{"formula": "VPd₃Ni₂SiGe₂", "sg": "#6", "case": "+2.4% biaxial strain in the (001) plane", "xc": "PBE", "net magnetization [μB/atom]": 0.14}